Gd-doped polar orthorhombic HfO2 (Pca2₁) with Gd on 6.25% of cation sites and charge-compensating vacancies on 1.56% of O sites, on a (111) polar-phase template at -2% epitaxial strain, in its own energetically favored orientation, one Hf30Gd2O63 quasirandom configuration; r2SCAN+rVV10; mean net Bader charge of Gd: 2.19 e; mean net Bader charge of Hf: 2.72 e; mean net Bader charge of O: -1.36 e